DFT results

BeP<sub>2</sub>Zn<sub>2</sub> (I4<sub>1</sub>/amd, No. 141) was studied in r2SCAN, where its modulus of rigidity equals 46 GPa and its Young's modulus equals 116 GPa.

Within r2SCAN+rVV10 with HSE06 band edges, the cubic NaCl(100)/cubic FeS<sub>2</sub>(100) interface is found to have a hole barrier from the film into the substrate of -1.81 eV and an electron barrier from the substrate into the film of 2.63 eV.

Zn0.9375Mg0.0625Se/Zn0.4375Cd0.5625S on GaAs(001) was studied in HSE06+SOC, where its electron barrier from the first layer into the second layer equals -0.455 eV, its hole barrier from the first layer into the second layer equals 0.594 eV, its theoretical E<sub>g</sub>(first layer) equals 2.37 eV and its theoretical E<sub>g</sub>(second layer) equals 2.51 eV.

F-43m GaAs(110) on P63/mmc MoS2(0001) was studied in r2SCAN+rVV10 with HSE06 band edges, where its hole barrier from the film into the substrate equals 0.470 eV and its electron barrier from the substrate into the film equals 0.330 eV.

Within RPBE against the same structure relaxed again, AsRhTi (Pnma, No. 62) (compare: structure) is found to have a RPBE energy relative to the lower-energy structure reported for its trial of 15 meV per atom.

Within r2SCAN, C<sub>2</sub>Ta<sub>3</sub> (R-3m, No. 166) is found to have a K<sub>0</sub> of 292 GPa.

Within r2SCAN+rVV10, cubic YN(100) grown on tetragonal SrO<sub>2</sub>(001) is found to have an ideal work of separation of 1.44 J/m2, a shortest interatomic distance across the interface of 2.28 Å and an interface dipole of 0.225 eV.

AlBaCuS<sub>7</sub>Si<sub>2</sub> (P3<sub>1</sub>, No. 144) was studied in r2SCAN, where its r2SCAN high-frequency relative permittivity equals 5.27.